DFT results

We ran HSE06 on CsRbO (Pnma, No. 62) and found that its calculated energy band gap is 2.6 eV.
We ran PBE on Cs2Te (Pnma) and found that its calculated energy band gap is 1.8 eV. In experiments on it, the band gap is 3.2 eV (p-type).
We ran r²SCAN on OsCuAl2 (Cmme, No. 67) and found that its calculated energy band gap is 0.0 eV.
We ran PBE on ScPt2Al (Fm-3m, No. 225) and found that its calculated energy band gap is 0.0 eV.
We ran r²SCAN on Hf2Rh2In (P4/mbm, No. 127) and found that its calculated energy band gap is 0.0 eV.
We ran HSE06 on Ag2TeS3 (Cmc2_1, No. 36) and found that its calculated energy band gap is 2.1 eV.
When B9C2N9 (P3m1, No. 156) is calculated with HSE06, the calculated energy band gap is 5.2 eV.
We ran r²SCAN on CeCo2Si2 (I4/mmm, No. 139) and found that its calculated energy band gap is 0.0 eV. As measured, CeCo2Si2 (I4/mmm) has a band gap of 0 eV (a metal, no gap).